First-principles data

LDA run on Ge4PbSn in #44 finished: mean density of states in a window of roughly ±0.2 eV centred on EF = 0.155 states/eV per atom
HSE06 run on AlCuNi in #99 finished: mean density of states in a window of roughly ±0.2 eV centred on EF = 0.319 states/eV per atom
LDA (VWN) run on ZnPdCuSn in I-4m2 finished: mean density of states in a window of roughly ±0.2 eV centred on EF = 0.298 states/eV per atom, ⟨vF⟩ = 7.771 10⁵ m/s
r2SCAN run on HfN3NbZr in #156, -2.25% biaxial strain in (0001), no Poisson relaxation finished: mean density of states in a window of roughly ±0.2 eV centred on EF = 0.322 states/eV per atom, strain energy = 24.75 meV per atom, mean in-plane stress σ∥ (positive = tensile) = -16.15 GPa